crystal & symmetry & case & functional & surface formation energy of the most stable termination of the (100) facet at the upper limit of the antimony chemical potential [J m⁻²] \\
\hline
Zr$_5$NiSb$_3$ & P6$_3$/mcm & face: (1 0 0), rich: Sb & PBEsol & 1.25 \\